Computed values

With LDA, we obtain for Mg4S3O5 [R3] (remark: doubtful) a conduction-band effective mass of 1.23 mₑ.

Calculations on orthorhombic Y2Sc2AlN5 [Immm] with r2SCAN (remark: doubtful) yield a conduction-band effective mass of 0.31 mₑ.

Calculations on Ag2ScBSe4 [I-4] with mTASK yield a conduction-band effective mass of 1.22 mₑ.

Calculations on rhombohedral Sb2InGaS6 [R3] with PBEsol yield a conduction-band effective mass of 1.77 mₑ.

With r2SCAN, we obtain for tetragonal Mg3BN3 [P4/mmm] a conduction-band effective mass of 0.30 mₑ.

With PBEsol, we obtain for tetragonal BaCaW2O8 [I-4] (remark: doubtful) a conduction-band effective mass of 2.08 mₑ.

Calculations on tetragonal K2TaSBr5 [I4mm] with r2SCAN (remark: doubtful) yield a conduction-band effective mass of 1.19 mₑ.

With HSE06, we obtain for monoclinic In2S2Se [Cc] a conduction-band effective mass of 0.22 mₑ.

Calculations on orthorhombic LiSbS2 [Pnma] with rVV10 yield a conduction-band effective mass of 0.44 mₑ.

With LDA, we obtain for orthorhombic NaLi7O4 [Imm2] a conduction-band effective mass of 0.52 mₑ.

Calculations on tetragonal Na2AgAsO4 [I-4] with r2SCAN yield a conduction-band effective mass of 0.41 mₑ.

With PBEsol, we obtain for monoclinic BaCd2Pb3S6 [C2/m] a conduction-band effective mass of 0.23 mₑ.

With PBEsol, we obtain for MgSiO3 [Ibam] a conduction-band effective mass of 0.49 mₑ.

With r2SCAN, we obtain for Ba2TlVO6 [I4/m] (remark: doubtful) a conduction-band effective mass of 0.32 mₑ.

With MS-B86bl, we obtain for monoclinic K2BaSrI6 [C2/m] a conduction-band effective mass of 0.94 mₑ.

Calculations on rhombohedral Pb7Se5Te2 [R-3m] with PBEsol (remark: doubtful) yield a conduction-band effective mass of 0.13 mₑ.